Simulation summary

## α-quartz SiO2 [P3221], As on Si's site next to N on O's site, charge +1, C1 symmetry
PBEsol at r2SCAN's lattice results
N-Si bond distance at the defect site: 1.758 Å